Task: estimate the PBEsol result for orthorhombic LaTaO$_{4}$ (+1.5% shear strain between [100] and [010]).
Answer: calculated E$_{g}$ (direct) 3.398 eV

Q: What does GFN1-xTB (tight binding) give for TiO2-II [Pbcn] (-0.5% biaxial strain in the (010) plane)?
A: The calculated E$_{g}$ (direct) is 2.054 eV.
When unstrained TiO2 (anatase, I41/amd) is measured, the smallest direct gap is 3.5 eV.